Computed values

According to r²SCAN on HSE06 geometries, Pd on Al's site in wurtzite AlN (P63mc) (charge +2, spin 1/2, about Cs symmetry, nucleus: Pd with 4 N at 1.96 to 2.00 Å, part of the defect and with the most spin) (remark: transition-metal guests' couplings missed their lab check; the orbital term is left out, and may be large) has a dipolar ¹⁰⁵Pd hyperfine coupling constant T (A∥ = A_iso + 2T) of 26.3 MHz.
At the HSE06 level, C on Si's site near the interface of SiO2 on the polar faces of 4H-SiC (model 3) (0.8 Å into the 4H-SiC from interface 1, the Si face, (0001), of 4H-SiC against SiO2, at a site bonded to 3 C + 1 O) (remark: one site in one model; a metastable level; its rebonding leaves an atom further out short of a bond; this method missed its lab check; includes rebonding) shows a vertical +2-to-+1 level measured from the valence band maximum of 4H-SiC of 1.58 eV, a reorganization energy in the final charge state, q = +2 → +1 of 1.27 eV and a ΔQ between the relaxed geometries of charge states +2 and +1 of 11.7 amu^½ Å.